First-principles data

When SrPt2O4 (space group I41/a) is calculated with DFT-r2SCAN, the colour CIELAB (L*) is 40, the colour CIELAB (a*) is 38, the colour CIELAB (b*) is -2 and the colour CIELAB (C*) is 38.
When ZrNbCu2Si4 (space group P4mm) is calculated with DFT-r2SCAN, the colour CIELAB (L*) is 78, the colour CIELAB (a*) is 4, the colour CIELAB (b*) is 2 and the colour CIELAB (C*) is 4.